Calculations on ZrW2O8 (P2_13) with r2SCAN yield a nearest neighbours (W–O) of 1.71 Å and a nearest neighbours (Zr–O) of 2.05 Å. Calculations on ErZn11Al (C2/m) with r2SCAN yield a nearest neighbours (Zn–Zn) of 2.54 Å, a nearest neighbours (Zn–Al) of 2.57 Å and a nearest neighbours (Er–Zn) of 3.08 Å. Calculations on BiScSe3 (P2_1/m) with r²SCAN+rVV10 yield a nearest neighbours (Sc–Se) of 2.67 Å and a nearest neighbours (Bi–Se) of 2.80 Å. With r2SCAN, we obtain for hexagonal ZrO (P-62m) a nearest neighbours (Zr–O) of 2.14 Å. With r²SCAN+rVV10, we obtain for IrF5 (C2/c) a nearest neighbours (Ir–F) of 1.85 Å. With r2SCAN, we obtain for minrecordite CaZn(CO3)2 a nearest neighbours (C–O) of 1.29 Å, a nearest neighbours (Zn–O) of 2.10 Å and a nearest neighbours (Ca–O) of 2.36 Å. Calculations on CuSeF (C2/m) with r²SCAN+rVV10 yield a nearest neighbours (Cu–F) of 2.05 Å and a nearest neighbours (Se–Se) of 2.34 Å. Calculations on ZrRhP (Pnma) with r2SCAN yield a nearest neighbours (Rh–P) of 2.42 Å and a nearest neighbours (Zr–P) of 2.70 Å. With r²SCAN+rVV10, we obtain for C12H10N2O4SZn (C2/c) a nearest neighbours (H–C) of 1.08 Å, a nearest neighbours (N–C) of 1.34 Å, a nearest neighbours (C–C) of 1.35 Å, a nearest neighbours (O–S) of 1.46 Å and a nearest neighbours (Zn–O) of 1.94 Å. Calculations on CuMg5O6 (C2/m) with r2SCAN yield a nearest neighbours (Mg–O) of 2.04 Å and a nearest neighbours (Cu–O) of 2.05 Å. With r²SCAN+rVV10, we obtain for Sn2SiS4 (P2_1/c) a nearest neighbours (Si–S) of 2.10 Å and a nearest neighbours (Sn–S) of 2.65 Å. Calculations on GdInO3 (P63cm) with r2SCAN yield a nearest neighbours (In–O) of 2.09 Å and a nearest neighbours (Gd–O) of 2.31 Å. With r²SCAN+rVV10, we obtain for AgScP2S6 (P-31c) a nearest neighbours (P–S) of 2.03 Å, a nearest neighbours (Sc–S) of 2.60 Å and a nearest neighbours (Ag–S) of 2.78 Å. With r²SCAN+rVV10, we obtain for Pb2MgI6 (C2/m) a nearest neighbours (Mg–I) of 2.93 Å and a nearest neighbours (Pb–I) of 3.19 Å. Calculations on Eu2PI (R-3m) with r²SCAN+rVV10 yield a nearest neighbours (Eu–P) of 2.93 Å and a nearest neighbours (Eu–I) of 3.38 Å. With r2SCAN, we obtain for ReGa3 (P4_2/mnm) a nearest neighbours (Re–Ga) of 2.49 Å.